Computed values

Q: What does ωB97X-D3(BJ) give for gaseous NbMe2⁺ (triplet, cation of: dimethylniobium)?
A: The centre-to-ligand Nb–C distance is 2.066 Å and the angle C-Nb-C is 112 deg.

Q: What does ωB97X-D3(BJ) give for the transition state of the gas-phase ligand exchange Nb(CH3)3Cl2 + AlH3 → NbH(CH3)2Cl2 + AlH2(CH3) (singlet path)?
A: The Nb-C distance (breaking bond) is 2.22 Å, the Mayer bond order of the scissile niobium–carbon bond is 0.87, the Al-H distance (breaking bond) is 1.82 Å, the Mayer bond order of the scissile aluminum–hydrogen bond is 0.24, the length of the developing niobium–hydrogen bond is 1.74 Å and the Mayer bond order of the developing niobium–hydrogen bond is 0.69.

Q: What does ωB97X-D3(BJ) give for gaseous NbEtCl4⁺ (doublet, cation of: tetrachloro(ethyl)niobium)?
A: The centre-to-ligand Nb–C distance is 2.735 Å, the centre-to-ligand Nb–Cl distance is 2.211 Å, the minimum bond angle θ(C–Nb–Cl) is 79 deg, the largest C–Nb–Cl bond angle is 179 deg, the θ_min(Cl–Nb–Cl) is 100 deg and the widest angle at niobium between two Nb–Cl bonds is 117 deg.